DFT results

| crystal | system | method | remark | result |
|---|---|---|---|---|
| elemental silicon | complex of a substitutional tin atom and a nickel interstitial, total magnetic moment 1 μB for q = +1 and 0 μB for q = 0 | HSE06 hybrid DFT | the pair isn't bound at some charges | transition level above valence band (+1/0) 0.16 eV; transition level below conduction band (+1/0) 0.98 eV |
| NH3* → NH2* + H* on Rh(111) with 2.5 Me-amd per nm² | 1.57 nm² cell, Me-amd: N,N'-dimethylacetamidinate | harmonic transition-state theory on optB88-vdW//rev-vdW-DF2 | the same calculation in rev-vdW-DF2 missed its lab check on clean surfaces' barriers | log10 of the forward rate constant in s⁻¹ (200 °C) 2.3; log10 of the forward rate constant in s⁻¹ (300 °C) 4.3; log10 of the forward rate constant in s⁻¹ (400 °C) 5.7; log10 of the backward rate constant in s⁻¹ (300 °C, per site at unit coverages) 3.8; log10 of the reaction probability per collision from the gas (300 °C, if the layer doesn't block it) -4.9 |